We ran DFT-HSE06 on Sr3CaCuAgSb2 (Pm) (2 + 2 superlattice) and found that its density is 4.982 g/cc, its ⟨dNN⟩ is 3.350 Å, its a is 7.824 Å, its lattice parameter b is 5.528 Å, its lattice constant c is 11.06 Å and its angle β between the conventional lattice vectors a and c is 90.00 °.

When Ca2SiGeO6 (R-3m) (2 + 2 superlattice) is calculated with DFT-PBEsol, the bulk modulus B0 is 210 GPa.